DFT results

Within ωB97X-D3(BJ), the formation of CoO(CH2CHCH2)(CO)2 and N2 from Co(CH2CHCH2)(CO)2 and N2O by gas-phase O-atom transfer (remark: a species has a lower, rearranged form) is found to have a newly formed Co–O bond distance in product 1 of 1.69 Å, a MBO of the newly formed Co–O bond in product 1 of 1.39 and a net atomic charge of Co in the first product by Hirshfeld partitioning of 0.09 e.